With HSE06, we obtain for Li6AsS5At in P1 a calculated E_g (direct) of 2.28 eV, a calculated band gap with SOC of 1.83 eV and a calculated smallest same-k valence-to-conduction gap with SOC of 1.83 eV.
Calculations on NaPa2WO8 in Cmmm with HSE06 yield a calculated E_g (direct) of 1.30 eV.
With r2SCAN, we obtain for CsMg2P3O10 in Pbcn a calculated E_g (direct) of 5.76 eV.
Calculations on C6H12CoN8O8 in P-1 with HSE06 yield a calculated E_g (direct) of 3.80 eV.
Calculations on CeAgOTe in P4/nmm with HSE06 yield a calculated E_g (direct) of 2.37 eV.
Calculations on Ni2InSeS2 in Cc with HSE06 yield a calculated E_g (direct) of 1.48 eV.
With r²SCAN+U, we obtain for lithium hexafluorotitanate(III) (Li3TiF6) in C2/c a calculated E_g (direct) of 2.14 eV.
Calculations on Na2AgPaBr8 in P2/m with HSE06 yield a calculated E_g (direct) of 2.03 eV, a calculated band gap with SOC of 1.81 eV and a calculated smallest same-k valence-to-conduction gap with SOC of 1.85 eV.
Calculations on VOF2 in P1 with HSE06 yield a calculated E_g (direct) of 3.06 eV.
Calculations on K2Li2GeO4 in P-1 with HSE06 yield a calculated E_g (direct) of 5.44 eV and a calculated band gap with SOC of 5.37 eV.
Calculations on ferrielectric copper indium thiophosphate with HSE06 yield a calculated E_g (direct) of 2.69 eV and a calculated band gap with SOC of 2.65 eV.
With HSE06, we obtain for C14H14F2N2NiO10S2 in P-1 a calculated E_g (direct) of 4.40 eV.
With HSE06, we obtain for Rb5AgPoO2 in P4/mmm a calculated E_g (direct) of 2.30 eV, a calculated band gap with SOC of 1.76 eV and a calculated smallest same-k valence-to-conduction gap with SOC of 1.78 eV.
With HSE06, we obtain for NaLiZn3O4 in Cm a calculated E_g (direct) of 3.13 eV and a calculated band gap with SOC of 3.12 eV.
Calculations on LuScS2Cl2 in Pmm2 with HSE06 yield a calculated E_g (direct) of 3.31 eV and a calculated band gap with SOC of 3.18 eV.
Calculations on Li3CaReN3 in R-3 with HSE06 yield a calculated E_g (direct) of 1.95 eV, a calculated band gap with SOC of 1.80 eV and a calculated smallest same-k valence-to-conduction gap with SOC of 1.89 eV.
With r²SCAN+rVV10, we obtain for C12H28BrN in I-4 a calculated E_g (direct) of 4.69 eV.
Calculations on BaBi2Al4O12 in I4/m with HSE06 yield a calculated E_g (direct) of 3.34 eV, a calculated band gap with SOC of 3.38 eV and a calculated smallest same-k valence-to-conduction gap with SOC of 3.38 eV.
With HSE06, we obtain for FrK2Ag3P2 in R-3m a calculated E_g (direct) of 1.59 eV, a calculated band gap with SOC of 1.53 eV and a calculated smallest same-k valence-to-conduction gap with SOC of 1.53 eV.
With r²SCAN+rVV10, we obtain for Ta3TeBr4Cl3 in P3m1 a calculated E_g (direct) of 0.96 eV and a calculated band gap with SOC of 0.96 eV.
With HSE06, we obtain for Sr2ScPaO6 in P2_1/c a calculated E_g (direct) of 5.51 eV, a calculated band gap with SOC of 5.17 eV and a calculated smallest same-k valence-to-conduction gap with SOC of 5.28 eV.
With HSE06, we obtain for NbNi3Se4 in P-43m a calculated E_g (direct) of 1.65 eV.
With HSE06, we obtain for K3Mg2H7 in I4/mmm a calculated E_g (direct) of 4.86 eV and a calculated band gap with SOC of 4.52 eV.
With HSE06, we obtain for TlOsCl5 in P-1 a calculated E_g (direct) of 1.51 eV.